Computed values

When monoclinic HfSbSiSe6 (space group C2/m, #12) is calculated with r2SCAN+rVV10, the net magnetic moment μ is 0.00 μB/atom.